With DFT (r2SCAN), we obtain for Sr$_{3}$ZrHf$_{2}$O$_{9}$ (strontium zirconium hafnium oxide) (P4/mmm) (remark: doubtful: it includes the strain energy of another functional's geometry) a formation energy of -3.59 eV atom⁻¹. With DFT-PBE, we obtain for Ti$_{3}$Si$_{3}$N$_{8}$ (P$\bar{6}$) (remark: doubtful: it includes the strain energy of another functional's geometry) a formation energy of -1.16 eV atom⁻¹. Experimentally, SiC (β, cubic, F-43m) has a formation enthalpy of -65.3 kJ/mol (298 K). Calculations on 14H-carborundum (P3m1) with DFT-PBE (remark: doubtful: it includes the strain energy of another functional's geometry) yield a formation energy of -0.27 eV atom⁻¹. Calculations on YLuAl2O6 (P2_1/c) with DFT-PBEsol yield a formation energy of -3.18 eV atom⁻¹. Calculations on MgInTe$_{2}$I (P2/m) with DFT-PBE yield a formation energy of -0.53 eV atom⁻¹. Calculations on RuCo intermetallic (R$\bar{3}$m) with DFT (r2SCAN) (remark: not the ground state; doubtful: it includes the strain energy of another functional's geometry) yield a formation energy of 0.26 eV atom⁻¹. Calculations on MgZnO$_{2}$ (magnesium zinc oxide) (R3m) with r2SCAN+D3(BJ) (remark: doubtful: it includes the strain energy of another functional's geometry) yield a formation energy of -2.25 eV atom⁻¹. With DFT-PBEsol, we obtain for MnFeCoAl intermetallic (F$\bar{4}$3m) a formation energy of -0.26 eV atom⁻¹.